Computed values

the second transition state in the aqueous cleavage of the Al-N bond of Al(OH)F(H2O)-NHAl(OH)2(H2O) (a cluster model of AlN) by HCl, 3 further explicit waters, etchant at 1 mol/L, its parts already together, a path on which the metal first binds the new group; at this point: Al-N breaks and H transfer
functional: B3LYP-D4/C-PCM
Al-N distance (bond to the leaving group): 3.442 Å
magnitude of the imaginary frequency: 67 cm-1

diamond cubic elemental silicon, Fᵢ-Bi(Si) associate, lowest-energy configuration for each charge state
functional: r2SCAN
lowest principal value of the elastic dipole (positive if it expands the crystal) (charge 0): 14.1 eV
middle principal value of the elastic dipole (positive if it expands the crystal) (charge 0): 14.1 eV
highest principal value of the elastic dipole (positive if it expands the crystal) (charge 0): 14.4 eV

a 5-layer stack of MoSe2 in AbA BcB AbA CaC AbA stacking, sites lettered from the bottom, anions in capitals
functional: LDA
remark: not checked against measurements
spacing between the facing atomic planes of layers 1 and 2 (from the bottom): 3.039 Å
spacing between the facing atomic planes of layers 2 and 3 (from the bottom): 3.047 Å
spacing between the facing atomic planes of layers 3 and 4 (from the bottom): 3.049 Å
spacing between the facing atomic planes of layers 4 and 5 (from the bottom): 3.042 Å

interstitial H in amorphous In-Si oxide (In:Si = 14:1), 152-atom sample no. 3, Fermi level at the conduction band minimum, against ½H2
functional: HISS
remark: a learned potential made the glass; not checked against measurements
formation energy at the most stable site (charge +1): -1.32 eV
formation energy at the most stable site (charge -1, counting only the hydride at -1): 0.11 eV